{"formula": "Ti2NiZn5", "sg": "I4/mmm, No. 139", "xc": "r²SCAN", "formation energy [eV atom⁻¹]": -0.2}
{"formula": "Pb2Sn8SeSTe8", "sg": "Cmmm", "xc": "AM05", "remark": "doubtful: it includes the strain energy of another functional's geometry", "formation energy [eV atom⁻¹]": -0.3}
{"formula": "Nb2RuTe4", "sg": "C2/m, No. 12", "xc": "HSE", "remark": "doubtful: it includes the strain energy of another functional's geometry", "formation energy [eV atom⁻¹]": -0.5}
{"formula": "TaIr2Cu", "sg": "I4/mmm, No. 139", "xc": "r²SCAN", "formation energy [eV atom⁻¹]": -0.5}